Calculated properties

Within PBEsol, Hf2N (space group R-3m, #166) is found to have a θD from the mean sound velocity of 239.7 K.

Within HSE06, GaPd4 (space group Cmmm, #65) is found to have a θD from the mean sound velocity of 273.4 K.

Within PET-OMAD-S (machine-learned potential), Ba2N2Cl (space group C2/c, #15) is found to have a θD from the mean sound velocity of 236.5 K.

PbGa2MgN4 (space group I-42m, #121) was studied in PBEsol, where its θD from the mean sound velocity equals 452.0 K.

Pb3Nb5 (space group Cmmm, #65) was studied in PBEsol, where its θD from the mean sound velocity equals 212.7 K.

Within PBEsol, Mg2Zn3Se2Te3 (space group R3m) is found to have a θD from the mean sound velocity of 215.2 K.

Within HSE06, SnZnCuIr (space group I-4m2, #119) is found to have a θD from the mean sound velocity of 312.5 K.

Sr4SnTe5 (space group R-3m) was studied in PBEsol, where its θD from the mean sound velocity equals 207.3 K.

MoTa2Ti (space group F-43m, #216) was studied in PBEsol, where its θD from the mean sound velocity equals 266.6 K.

Within PET-OMAD-S (machine-learned potential), Mo2CaSrO8 (space group I-4, #82) is found to have a θD from the mean sound velocity of 378.6 K.

Within PBEsol, InRhNiHf (space group F-43m, #216) is found to have a θD from the mean sound velocity of 264.0 K.

Within PBEsol, In2ZnSc (space group P4/mmm, #123) is found to have a θD from the mean sound velocity of 315.2 K.

Within PBEsol, Zn4HgMg3Te8 (space group P3m1, #156) is found to have a θD from the mean sound velocity of 184.9 K.

Within HSE06, Sr3Ti2ZrO9 (space group P-3m1) is found to have a θD from the mean sound velocity of 655.6 K.

Within PBEsol, Zn3Cd3S4Se2 (space group P3m1, #156) is found to have a θD from the mean sound velocity of 248.8 K.

Within PBEsol, TaLaMg2O6 (space group P21/c, #14) is found to have a θD from the mean sound velocity of 485.2 K.

GeSi2 (space group I-4m2) was studied in PBEsol, where its θD from the mean sound velocity equals 496.8 K.

Ti2VSn (space group P4/mmm) was studied in PBEsol, where its θD from the mean sound velocity equals 393.3 K.

Li2Cu2TiS4 (space group I-42m) was studied in PBEsol, where its θD from the mean sound velocity equals 306.2 K.

TiZrHfBa3O9 (space group P3m1, #156) was studied in PBEsol, where its θD from the mean sound velocity equals 531.8 K.

TiHfY2N2O4 (space group C2, #5) was studied in MACE-MPA-0 (machine-learned potential), where its θD from the mean sound velocity equals 512.1 K.

Within PBEsol, NiMoNb2 (space group P4/mmm, #123) is found to have a θD from the mean sound velocity of 353.3 K.

Within PBEsol, Al2GeSe (space group I-42d, #122) is found to have a θD from the mean sound velocity of 337.8 K.

Within PET-OMat-S (machine-learned potential), Sb2S2Se (space group Pnnm, #58) is found to have a θD from the mean sound velocity of 203.8 K.

Within r2SCAN, CaSr2Se3 (space group P-3m1, #164) is found to have a θD from the mean sound velocity of 290.3 K.

Within HISS, GaIr2Y2 (space group Immm, #71) is found to have a θD from the mean sound velocity of 260.6 K.

Within PBEsol, PbCu2STeSe (space group P21, #4) is found to have a θD from the mean sound velocity of 123.5 K.

GaIn3PSb3 (space group Amm2, #38) was studied in MACE-MPA-0 (machine-learned potential), where its θD from the mean sound velocity equals 200.0 K.

TaLaMg2Se6 (space group R-3, #148) was studied in PBEsol, where its θD from the mean sound velocity equals 244.5 K.

Within PBEsol, CaLi4N2 (space group I41/amd, #141) is found to have a θD from the mean sound velocity of 634.6 K.

HgAlAsSe (space group R3m) was studied in PBEsol+D3(BJ), where its θD from the mean sound velocity equals 222.3 K.

Within r2SCAN, Ga2NbMg (space group P4/mmm, #123) is found to have a θD from the mean sound velocity of 403.2 K.